Task: estimate the DFT (r2SCAN) result for Hf₂TiSiO₈ in I4̄m2, tetragonal.
Answer: incompressibility 229 GPa

Q: What does DFT (PBEsol) give for Fe₅Ir in C2/m, monoclinic?
A: The incompressibility is 210 GPa.